DFT results

At the r2SCAN meta-GGA level, Hf2NiPd3Al2 (P3m1) shows an avg. Im ε_inter for λ from 800 to 2500 nm of 22. According to r2SCAN meta-GGA, CaScB4 (P6/mmm) has an avg. Im ε_inter for λ from 800 to 2500 nm of 13. At the r2SCAN meta-GGA level, LaPtAs (I41md) shows an avg. Im ε_inter for λ from 800 to 2500 nm of 15. According to r2SCAN meta-GGA, Hf2TiNi9 (P4/mmm) has an avg. Im ε_inter for λ from 800 to 2500 nm of 21. At the r2SCAN meta-GGA level, TbRhSn (P-62m) shows an avg. Im ε_inter for λ from 800 to 2500 nm of 19. According to r2SCAN meta-GGA, LaRh6P4 (P-6m2) has an avg. Im ε_inter for λ from 800 to 2500 nm of 22. According to r2SCAN meta-GGA, Mg2Au6Ga (P42/mnm) has an avg. Im ε_inter for λ from 800 to 2500 nm of 64. At the r2SCAN meta-GGA level, BaMgPd2 (R-3m) shows an avg. Im ε_inter for λ from 800 to 2500 nm of 20. At the r2SCAN meta-GGA level, Ag5In (Cmmm) shows an avg. Im ε_inter for λ from 800 to 2500 nm of 22. According to r2SCAN meta-GGA, MnFe4IrSi2 (P-4m2) has an avg. Im ε_inter for λ from 800 to 2500 nm of 29. At the r2SCAN meta-GGA level, NbV2Ga2 (C2/m) shows an avg. Im ε_inter for λ from 800 to 2500 nm of 41. At the r2SCAN meta-GGA level, LaRu2IrB2 (Cmmm) shows an avg. Im ε_inter for λ from 800 to 2500 nm of 28.